DFT results

1. Ge2 Si2 Ta1 W1 (C2/m, #12): DFT-PBEsol near-Fermi-level density of states (DOS, window half-width ≈ 0.2 eV) 0.259 states/eV per atom, Voigt–Reuss–Hill shear modulus 156.3 GPa, Young's modulus (Voigt–Reuss–Hill average) 369.6 GPa, direction-averaged Drude plasma frequency 4.299 eV, (ρλ)_avg over directions 17.35 10⁻¹⁶ Ω m², Poisson's ratio (Voigt–Reuss–Hill average) 0.182
2. Zr4Sn2CN (P-3m1): DFT-PBEsol electron-phonon resistivity at 300 K 19.1 uOhm cm
3. N3 Ti1 V1 W1 (P$\bar{6}$, #174): DFT-PBEsol (remark: without LO-TO splitting) highest Γ-point phonon frequency 630 cm^-1
4. Cs2SCl4Br2 (I4/mmm): DFT-HSE06 theoretical bandgap 2.52 eV
5. RbCN (Pmmn): DFT-HSE06 theoretical bandgap 6.92 eV
6. Ge1 N8 Sn3 Zn4 (P1, #1), at 15 GPa: r²SCAN+D3(BJ)-ATM theoretical bandgap 1.12 eV
7. Sn2Pb4SiO8 (I-4m2): r²SCAN+rVV10 directionally averaged hole effective mass (harmonic mean) 0.816 m0
8. AlInPSb (Cm): evGW@r²SCAN theoretical bandgap 1.54 eV
9. Cd1 S3 Zn2 (Cc, #9): DFT-r2SCAN ΔE$_{f}$ -0.93 eV atom⁻¹
10. F6 Li1 Ru1 (P312, #149): GAM lowest zone-center optical phonon frequency (negative if imaginary) 105.9 cm^-1
11. Cd1 O4 Zn3 (Pmm2, #25): DFT-PBEsol cell volume per atom 12.7 Å3/atom
12. Al2 Si4 Ta3 (C2, #5): TM (remark: doubtful: it includes the strain energy of another functional's geometry) ΔE$_{f}$ -0.53 eV atom⁻¹
13. Hf3 Se4 Te2 (P3m1, #156): HSE06+D3(BJ) cell volume per atom 25.2 Å3/atom
14. S4 Te1 Zn5 (P3m1, #156), -3% uniaxial strain along [1-100]: DFT-r2SCAN theoretical smallest direct gap 0.445 eV
15. Cd1 Cl6 Si1 (R$\bar{3}$, #148): DFT-PBEsol incompressibility 32 GPa
16. InGaO3 (R3c), +1.5% biaxial strain in the (0001) plane: DFT-r2SCAN strain along the (0001) plane normal -1.228 %
17. Nb1 O8 V1 Y2 (I$\bar{4}$m2, #119): DFT-HSE06 theoretical bandgap 4.89 eV
18. Pt3 Y2 Zn1 (R$\bar{3}$m, #166): DFT-r2SCAN phonon contribution to the basal-plane electrical resistivity at 300 K 38.18 uOhm cm, phonon-induced electrical resistivity in the c direction at 300 K 15.06 uOhm cm, electron-phonon coupling strength λ 0.381, average distance an electron travels between collisions at 300 K 6.187 nm
19. C2 Si1 Zr1 (R3m, #160): DFT-PBEsol (remark: doubtful: the cell is unstable against strain in DFT) elastic constant C$_{11}$ 282.6 GPa, elastic constant C$_{12}$ 93.04 GPa, elastic constant C$_{13}$ 96.62 GPa, elastic constant C$_{33}$ 362.5 GPa, elastic constant C$_{44}$ -18.23 GPa
20. Ca4MgS5 (Immm): HISS cell volume per atom 22.0 Å3/atom
21. F10 Hg1 In2 Zn1 (P$\bar{1}$, #2): DFT-PBEsol (remark: without LO-TO splitting) highest Γ-point phonon frequency 547 cm^-1
22. Ca3 O9 W2 (R$\bar{3}$m, #166): PBEsol+D3(BJ) cell volume per atom 11.6 Å3/atom
23. Al1 Si1 Y1 Zn2 (Imm2, #44): DFT-r2SCAN cell volume per atom 17.5 Å3/atom
24. zincblende aluminum phosphide, +1% uniaxial strain along [110]: PET-OMAD-S (machine-learned potential) cell volume per atom 20.6 Å3/atom